Q: What does r²SCAN+rVV10 give for bcc W(100) grown on PbSe(100) (remark: this method failed a lab check: work of separation)?
A: The work of separation is 2.64 J/m².

Task: estimate the r²SCAN+rVV10 result for Pm-3m LaAlO3(110) on F-43m LiAlGe(110).
Answer: work of separation 1.42 J/m², shortest distance across 1.80 Å and interface dipole -0.26 eV

Q: What does r²SCAN+rVV10 give for Cmcm TiSi2(021) on Pnma GeSe(100) (remark: this method failed a lab check: work of separation)?
A: The work of separation is 0.75 J/m².

Task: estimate the r²SCAN+rVV10 result for TiAl3(001) grown on K2Se3(010) (remark: this method failed a lab check: work of separation).
Answer: work of separation 2.25 J/m²